DFT results

| formula | space group | case | functional | remark | result |
|---|---|---|---|---|---|
| AsCa2PS6 | R3, No. 146 | - | r²SCAN+D3(BJ) | - | formation energy -1.2 eV per atom |
| Ba2Zn | I4/mmm, No. 139 | - | PBEsol | - | resistivity from phonons at 300 K (in the basal plane) 39.52 μΩ cm; resistivity from phonons at 300 K (along c) 66.59 μΩ cm; electron-phonon coupling constant λ 0.566; electrons' mean free path at 300 K 3.981 nm |
| BaPt2Zn2 | I4/mmm, No. 139 | - | PBEsol | - | elastic constant C33 132.1 GPa; elastic constant C44 34.53 GPa; Drude plasma energy (mean over directions) 4.475 eV; Drude plasma energy (in the basal plane) 4.526 eV; Drude plasma energy (along c) 4.371 eV; resistivity times mean free path, ρλ (mean over directions) 16.31 10⁻¹⁶ Ω m² |
| Ta2V3Mn | R-3m | - | r2SCAN | - | density 10.94 g/cm³; mean distance to the nearest neighbour 2.594 Å; lattice constant a 5.017 Å; lattice constant c 11.90 Å; mean distance from the Ta site to its 16 nearest neighbours 2.943 Å |
| BaCaSe4Sr2 | P2/m, No. 10 | - | PBEsol | - | bulk modulus 45 GPa |
| Mg2Pd3Sn2 | R3m, No. 160 | - | WC | - | formation energy -0.6 eV per atom |
| CdHg3Se2Te2 | R3m, No. 160 | - | PBEsol | without LO-TO splitting | highest zone-center phonon 166 cm⁻¹ |
| FeTaF6 | Fm-3m | +2% uniaxial strain along [001] | r2SCAN | - | magnetic moment 0.4 μB per atom |
| Cs2O2S2W | C2/c, No. 15 | - | PBEsol | - | static dielectric constant 6 |
| Sr4CaTe5 | I4/mmm | - | PBEsol | - | lowest optical phonon at the zone centre (negative if imaginary) 30.54 cm⁻¹; mean electronic relative permittivity 6.336; long-wavelength refractive index (mean over directions) 2.517 |
| Ga3AlN4 | R3m | +1.6% uniaxial strain along [11-20], other dimensions held | r2SCAN | - | energy relative to the unstrained cell 3.400 meV/atom; uniaxial stress, positive in tension 6.034 GPa |
| BaCuSn | Imm2 | on the lattice of BaAgSn | rev-vdW-DF2 | - | calculated band gap 0.0 eV |
| Al3CuFe2 | P4/mmm, No. 123 | - | BEEF-vdW | - | magnetic moment 0.0 μB per atom |
| Ta2O5 | Cmmm | - | PBEsol | without LO-TO splitting | highest zone-center phonon 855 cm⁻¹ |
| Ba2ZrPbO6 | Fm-3m | +0.5% uniaxial strain along [111] | GLLB-SC | - | calculated band gap 4.3 eV |
| C2TiV2 | Immm, No. 71 | - | r2SCAN | - | electron-phonon coupling constant λ 0.226; electrons' mean free path at 300 K 9.778 nm |